Task: estimate the PET-MAD-S 1.6+D3(BJ) (machine-learned potential) result for a neutral Pt self-interstitial in PtS2 (P-3m1) (S-rich case, periodic cell with 27 atoms) (remark: doubtful: it relaxed to a cell whose proportions differ from the given one's by over 8%).
Answer: formation energy 3.66 eV

Q: What does PET-OMAD-S (machine-learned potential) give for a neutral vacancy on the Nb sublattice in TaNbCN (P63mc) ((0001) biaxial strain ε = -0.8%, 32-atom cell, relative to the pure elements)?
A: The formation energy is 2.69 eV.

Q: What does SevenNet-0+D3(BJ) (machine-learned potential) give for neutral F at an interstitial site in MgSiO3 (C2/m) (pure-element reservoirs, 30-atom supercell)?
A: The formation energy is 1.37 eV.

Task: estimate the GGA-PBE result for neutral C at an interstitial site in Fe (I4/mmm) (pure-element reservoirs, 32-atom supercell).
Answer: formation energy 0.28 eV

Q: What does GGA-PBE give for a neutral Sb self-interstitial in GeSb2Se4 (R-3m) (pure-element reservoirs, 28-atom supercell) (remark: doubtful: it includes the strain energy of another functional's geometry)?
A: The formation energy is 2.51 eV.

Task: estimate the r²SCAN result for a neutral P vacancy in B2NP (P3m1) (36-atom cell, from the pure elements).
Answer: formation energy 2.78 eV

Task: estimate the revTPSS result for a neutral Co self-interstitial in NiCo2S4 (I41/amd) (pure-element reservoirs, 28-atom supercell) (remark: doubtful: it includes the strain energy of another functional's geometry).
Answer: formation energy 0.98 eV

Task: estimate the PW91 result for neutral Cu at an interstitial site in B1 RbH (H-rich case, periodic cell with 32 atoms) (remark: doubtful: it includes the strain energy of another functional's geometry).
Answer: formation energy 1.81 eV

Q: What does GGA-PBE give for a neutral vacancy on the N sublattice (next to 4 In and 2 Sc) in Sc3In2AlN6 (Cm) (pure-element reservoirs, 36-atom supercell) (remark: doubtful: it includes the strain energy of another functional's geometry)?
A: The formation energy is 1.84 eV.

Q: What does SCAN give for a neutral vacancy on the S sublattice (site 1 of 2) in Pt3S2Se4 (P3m1) (pure-element reservoirs, 36-atom supercell) (remark: doubtful: it includes the strain energy of another functional's geometry)?
A: The formation energy is 2.06 eV.

Task: estimate the MACE-MPA-0 (machine-learned potential) result for a neutral vacancy on the Sr sublattice in SrAg2 (Imma) (Ag-rich case, periodic cell with 24 atoms).
Answer: formation energy 1.36 eV

Q: What does optB86b-vdW give for a neutral Ga-on-In antisite in InGaO3 (R32) (pure-element reservoirs, 40-atom supercell) (remark: doubtful: it includes the strain energy of another functional's geometry)?
A: The formation energy is -0.85 eV.

Q: What does optB86b-vdW give for a neutral Ta-on-Mo antisite in TaMoS4 (P-6m2) (24-atom cell, from the pure elements) (remark: doubtful: it includes the strain energy of another functional's geometry)?
A: The formation energy is -0.49 eV.

Q: What does GGA-PBE give for neutral O at an interstitial site in ordered WS1.5Se0.5 (P3m1) (pure-element reservoirs, 24-atom supercell) (remark: doubtful: it includes the strain energy of another functional's geometry)?
A: The formation energy is 1.08 eV.

Q: What does r2SCAN+rVV10 give for a neutral vacancy on the Fe sublattice in KFeSe2 (C2/c) (pure-element reservoirs, 32-atom supercell) (remark: doubtful: it includes the strain energy of another functional's geometry)?
A: The formation energy is 3.19 eV.

Task: estimate the GGA-PBE result for a neutral Al vacancy in AlGaO3 (R3c) (40-atom cell, from the pure elements) (remark: doubtful).
Answer: formation energy 11.70 eV

Q: What does GGA-PBEsol give for a neutral vacancy on the Bi sublattice in Laves phase KBi2 (Bi-rich case, periodic cell with 24 atoms) (remark: doubtful: the k-mesh, or the interpolation on it, may be too coarse)?
A: The formation energy is 1.01 eV.

Task: estimate the r²SCAN result for a neutral As vacancy in In3P2As (Imm2) (30-atom cell, from the pure elements) (remark: doubtful: it includes the strain energy of another functional's geometry).
Answer: formation energy 2.95 eV

Q: What does GGA-PBEsol give for a neutral K vacancy in KPd2O3 (R-3m) (24-atom cell, from the pure elements)?
A: The formation energy is 2.68 eV.

Task: estimate the GGA-PBEsol result for a neutral Si vacancy in β-Si3N4 (P63/m) (28-atom cell, Si-rich).
Answer: formation energy 11.91 eV

Q: What does GGA-PBEsol give for a neutral In-on-Sc antisite (site 1 of 2) in YScInN3 (P3m1) (pure-element reservoirs, 36-atom supercell)?
A: The formation energy is 4.45 eV.

Task: estimate the r²SCAN result for a neutral vacancy on the Co sublattice in α-NaCoO2 (pure-element reservoirs, 28-atom supercell) (remark: doubtful: it includes the strain energy of another functional's geometry).
Answer: formation energy 4.32 eV

Task: estimate the rSCAN result for neutral H at an interstitial site in NbTi3O8 (Cmmm) (pure-element reservoirs, 24-atom supercell) (remark: doubtful: it includes the strain energy of another functional's geometry).
Answer: formation energy 0.67 eV

Task: estimate the r²SCAN result for a neutral vacancy on the O sublattice (site 2 of 5) in H5As3O10 (P-1) (pure-element reservoirs, 36-atom supercell) (remark: doubtful: it includes the strain energy of another functional's geometry).
Answer: formation energy 2.78 eV

Q: What does SCAN give for a neutral vacancy on the Si sublattice (site 3 of 4) in CGeSi14 (P-4m2) (pure-element reservoirs, 32-atom supercell) (remark: doubtful: it includes the strain energy of another functional's geometry)?
A: The formation energy is 3.54 eV.

Task: estimate the PET-OMat-S+D3(BJ) (machine-learned potential) result for a neutral vacancy on the Se sublattice in Cd3SSeTe (P3m1) (biaxially strained by -1.5% in the (0001) plane (ordered-cell indices), supercell of 24 atoms, chemical potentials of the pure elements).
Answer: formation energy 2.53 eV

Q: What does LDA give for a neutral vacancy on the Te sublattice (site 4 of 5) in Mo4S2SeTe5 (Pm) (pure-element reservoirs, 24-atom supercell) (remark: doubtful: it includes the strain energy of another functional's geometry)?
A: The formation energy is 2.80 eV.

Task: estimate the GGA-PBE result for a neutral vacancy on the Nb sublattice (next to 6 N) in Nb2WCN2 (P3m1) (pure-element reservoirs, 24-atom supercell).
Answer: formation energy 3.59 eV

Q: What does SevenNet-0 (machine-learned potential) give for a neutral Zn vacancy in MgZn3O4 (Pm-3m) (32-atom cell, from the pure elements)?
A: The formation energy is 3.68 eV.

Q: What does MACE-MPA-0 (machine-learned potential) give for a neutral Al-on-Cu antisite (next to 7 Al, 3 Cu and 1 Pt) in PtNi2Cu2Al5 (P3m1) (pure-element reservoirs, 30-atom supercell)?
A: The formation energy is -0.23 eV.

Task: estimate the r2SCAN+D3(BJ) result for a neutral Se-on-S antisite (site 3 of 3) in Zr2S3Se (P3m1) (54-atom cell, from the pure elements).
Answer: formation energy 0.50 eV

Q: What does r²SCAN give for a neutral vacancy on the W sublattice (site 1 of 2) in ordered W0.75Mo0.25Si2 (C2/m) (pure-element reservoirs, 36-atom supercell)?
A: The formation energy is 3.28 eV.